We ran r2SCAN on MnCo3Si4 (R3) and found that its magnetic moment at the Mn site is 0.49 μ_B and its magnetic moment at the Co site is 0.60 μ_B.

When monoclinic CsRb₂UCl₆ (P2₁/c, no. 14) is calculated with r2SCAN+U, the magnetic moment at the U site is 2.72 μ_B.

When trigonal KNaNpCl₆ (P3̄1c, no. 163) is calculated with r2SCAN+rVV10, the magnetic moment at the Np site is 2.86 μ_B.

We ran r2SCAN on monoclinic Sr₆GaRu₂O₁₂ (C2/m, no. 12) and found that its magnetic moment at the Ru site is 1.32 μ_B.

When monoclinic CsK₂CeBr₆ (P2₁/c, no. 14) is calculated with r2SCAN+U, the magnetic moment at the Ce site is 1.00 μ_B.

When monoclinic Sc₆Pd₂S (P2₁/c, no. 14) is calculated with r2SCAN, the magnetic moment at the Pd site is 0.04 μ_B.

When tetragonal Mn₂Sb is calculated with r2SCAN, the magnetic moment at the Sb site is 0.04 μ_B.

We ran r2SCAN on orthorhombic CoPt₂Zn (Pmmm, no. 47) and found that its magnetic moment at the Co site is 2.21 μ_B and its magnetic moment at the Pt site is 0.20 μ_B.

We ran r2SCAN+U on NaMgNpBr6 (P-31c) and found that its magnetic moment at the Np site is 3.78 μ_B.

When M-EuTaO₄ is calculated with r2SCAN, the magnetic moment at the Eu site is 5.95 μ_B.

When La2MgFe2 (Cmmm) is calculated with r2SCAN, the magnetic moment at the La site is -0.26 μ_B and the magnetic moment at the Fe site is 2.76 μ_B.

When orthorhombic YMnC₂ (Amm2, no. 38) is calculated with r2SCAN, the magnetic moment at the Y site is -0.06 μ_B, the magnetic moment at the Mn site is 2.52 μ_B and the magnetic moment at the C site is -0.05 μ_B.

We ran r2SCAN+U on orthorhombic SrYMn₂O₆ (Pmn2₁, no. 31) and found that its magnetic moment at the Mn site is 3.12 μ_B.

We ran r2SCAN+U on Sr2CeUO6 (P21/c) and found that its magnetic moment at the Ce site is 0.94 μ_B and its magnetic moment at the U site is -0.90 μ_B.

We ran r2SCAN on rhombohedral Sc₂ZrCo₉ (R3̄m, no. 166) and found that its magnetic moment at the Sc site is -0.40 μ_B and its magnetic moment at the Zr site is -0.46 μ_B.

When tetragonal Co₂Ni (I4₁/amd, no. 141) is calculated with r2SCAN, the magnetic moment at the Ni site is 0.70 μ_B.